{"formula": "La4AgAl", "sg": "P21/m", "xc": "r2SCAN", "elastic stiffness C46 [GPa]": 3.7}
{"formula": "Cu2SiSeS2", "sg": "Imm2", "xc": "GW (G₀W₀@r2SCAN)", "calculated band gap Eg [eV]": 1.38}